Computed values

formula  symmetry  case  method  remark  result
a-SiO₂ with a surface OH coverage of 4.1 per nm²  -  RuO4 adsorbed on a full inhibitor layer of 1,2,4-triazole (bound by triazole + OH* → C2H2N3* + H2O; 3.4 per nm²), supercell area of 1.45 nm²  transition-state theory on HSE06-D3(BJ)//r2SCAN+rVV10  not checked against measurements; one patch of a glass that a learned potential made; the slab has a lower form; with estimated vibrations  Arrhenius activation energy of molecular desorption (250 °C) 0.39 eV; log10 of the rate constant of molecular desorption in s⁻¹ (150 °C) 10.7; log10 of the rate constant of molecular desorption in s⁻¹ (250 °C) 11.6; log10 of the rate constant of molecular desorption in s⁻¹ (350 °C) 12.2
aqueous species TeO(C₂O₄)(OH)₃⁻  -  distorted octahedral, singlet, ligand bound by 2 carboxyl O; ligand, in any protonation state: oxalate  ωB97M-V/SMD//B3LYP-D4 with no outer waters  -  intrinsic atomic orbital charge on Te 2.78 e; intrinsic atomic orbital charge on the oxalate ligand -1.29 e; intrinsic atomic orbital charge on the oxo ligand -1.10 e; mean intrinsic atomic orbital charge per hydroxide ligand -0.47 e; intrinsic atomic orbital charge on the most positive H 0.420 e
elementary step CH₂NC* + O* → CHNC* + OH* on Ni(111)  -  -  RPBE//rev-vdW-DF2  -  activation barrier from the separately adsorbed reactants 1.88 eV
dissociation of aqueous [Si(C₂O₄)₂(H₂O)₂] into H⁺ and [Si(C₂O₄)₂(OH)(H₂O)]⁻  -  ligand, in any protonation state: oxalate  ωB97M-V/SMD//B3LYP-D4 with 12 explicit outer waters plus a DLPNO-CCSD(T) correction found without them  the same calculation in ωB97M-V/SMD missed its lab check; the method's mean absolute error on like measurements is 1.9 log units  pKa at 25 °C 3.0
CH₂OH(ads) on PhEt/Mo(110) (PhEt coverage 1.7 nm⁻²)  -  1.75 nm² cell, PhEt: ethylbenzene  RPBE//rev-vdW-DF2  the same calculation in rev-vdW-DF2 missed its lab check on clean surfaces; the search may have missed a lower arrangement of the layer  formation energy (against CH4(g), H2O(g) and H2(g)) 1.65 eV
breakdown of CNH₂ already adsorbed on Ni/Si-terminated NiSi(111) into NH₂* and adsorbed C  -  -  harmonic transition-state theory on RPBE//rev-vdW-DF2  -  log10 of the forward rate constant in s⁻¹ (200 °C) 6.0; log10 of the forward rate constant in s⁻¹ (300 °C) 7.4; log10 of the forward rate constant in s⁻¹ (400 °C) 8.4
cubic gallium monoarsenide  -  boron dopant on an arsenic site, lowest-energy configuration for each charge state  HSE06 hybrid DFT  -  transition level above valence band (0/-2) 0.10 eV; pressure coefficient of the transition level's height above the valence band (0/-2) 2 meV/GPa; pressure coefficient of the transition level's depth below the conduction band (0/-2) 115 meV/GPa
polar Pca2₁ HfO₂ containing Gd on 6.25% of cation sites together with compensating O-site vacancies on 1.56% of O sites  -  (001)-oriented film at -3% biaxial strain, single Hf₃₀Gd₂O₆₃ special quasirandom structure  DFT-LDA  not checked against measurements  lattice constant a 5.043 Å; lattice constant b 4.846 Å; lattice constant c 5.142 Å
scandium trialuminide  Pm3̄m  copper dopant on a scandium site  RPBE + defect scattering theory  not checked against measurements  residual resistivity in the dilute limit 18.6 μΩ cm per at.%
Li+Zr co-substituted rocksalt GaN (cation-site fractions: 4.17% Li, 8.33% Zr)  -  zero stress, one Ga₄₂Zr₄Li₂N₄₈ special quasirandom structure (SQS)  r2SCAN+rVV10  -  volume per cation site 19.31 Å³
the gas-phase dissociation TiH(NHMe)3⁻ → Ti(NHMe)3 + H⁻  -  -  ωB97M-V//ωB97X-D3(BJ)  not checked against measurements  dissociation energy at 0 K 2.38 eV
organosilicate glass (SiCOH) with two methyl groups to three Si (modelled as Si27C18O45H54)  -  one He atom, at one cell's bottleneck, centred 2.15 Å from the nearest atom of the undisturbed glass, closest contact He to H 2.47 Å  transition-state theory on r2SCAN+rVV10  not checked against measurements; the glass is a bond-switching model; the gas only turns or shifts at the saddle; a lower path may be missing; uncertain by an order of magnitude or more; a real film may be far more permeable  log10 of the permeability in mol/(m s Pa) (that cell's, dilute gas, 25 °C) -13.3; log10 of the permeability in mol/(m s Pa) (that cell's, dilute gas, 200 °C) -12.8; log10 of the permeability in mol/(m s Pa) (that cell's, dilute gas, 400 °C) -12.5
interstitial F at the metastable form of the coincidence interface of Al-terminated θ-CuAl2(001) with N-terminated WC-type TaN(0001)  -  A = 1.08 nm² per solute, coincidence lattice of 3:15 surface meshes, azimuthal rotation 15°, TaN strained by 0.1% and -3.7%  r2SCAN meta-GGA  this method missed its lab check; an idealized interface, with no sites tried inside the TaN; the clean interface may be only metastable; a lower structure may exist; the fracture surfaces are metastable; a lower, rearranged form on a fracture surface isn't counted; the host has moments that may be an artifact; the conductor would break within itself first  Rice-Wang change in the work of separation per solute atom (negative if embrittling) (solute on the TaN fracture surface) -1.46 eV; change in the work of separation per area (solute on the TaN fracture surface) -0.22 J/m²
H-Si(111) surface with each top Si atom singly terminated  -  etch step (*Si)GeHCl2 + HF(g) → *SiH + GeHCl2F(g) (HF breaking the last Ge-Si back bond), in-plane cell area of 1.15 nm²  rev-vdW-DF2//r2SCAN+rVV10  not checked against measurements  adsorption energy before reaction (negative if bound) -0.26 eV; reaction energy (from the separated reactants to the separated products) 0.15 eV; reaction energy (from the separated reactants to the adsorbed products, before desorption) -0.10 eV; desorption energy of the gaseous product 0.24 eV
La-substituted β-Ga₂O₃ (C2/m, La on Ga sites, La/(La+Ga) = 8.33 at.%, 3.2×10²¹ cm⁻³)  -  ordered neutral dopants, site CN = 6 (O neighbors), undoped-host lattice (r2SCAN), w/o SOC  TASK on r2SCAN geometries  not checked against measurements  mean energy of the La f level in the conduction band (above the valence band edge) 7.73 eV; bottom of the La f level in the conduction band (above the valence band edge) 7.04 eV; top of the La f level in the conduction band (above the valence band edge) 8.8 eV; filling of the La f level in the conduction band 0.0 %; share on La of the La f level in the conduction band 77 %
aqueous [Ba(C₆H₄O₂)(H₂O)₇] complex  -  capped square antiprismatic, singlet, ligand bound by 2 phenolic O; ligand, in any protonation state: catecholate  B3LYP-D4/C-PCM with 12 explicit outer waters  -  mean bond length from Ba to the ligand's phenolic O 2.855 Å; mean bond length from Ba to water 2.916 Å; number of hydrogen bonds donated to the outer waters 11; number of hydrogen bonds accepted from the outer waters 9